Task: estimate the r2SCAN result for manganese mononitride (space group #216).
Answer: formation energy per atom -0.44 eV atom⁻¹

Task: estimate the r2SCAN result for EuZnIO6 (space group #149).
Answer: formation energy per atom -1.48 eV atom⁻¹

Task: estimate the PBE result for Zr4Ir7As6 (space group Im-3m).
Answer: formation energy per atom -0.53 eV atom⁻¹

Q: What does r2SCAN give for SrZnSb2 (space group Imm2)?
A: The formation energy per atom is -0.68 eV atom⁻¹.

Task: estimate the r2SCAN result for Cs2PtAs4 (space group #131).
Answer: formation energy per atom -0.36 eV atom⁻¹

Q: What does r2SCAN+rVV10 give for RbK3Cl4 (space group #87)?
A: The formation energy per atom is -2.25 eV atom⁻¹.

Q: What does r2SCAN+rVV10 give for KBe2(BO3)Cl2 (space group R32)?
A: The formation energy per atom is -2.59 eV atom⁻¹.

Q: What does r2SCAN give for Mg6Pb2Si (space group #71)?
A: The formation energy per atom is -0.17 eV atom⁻¹.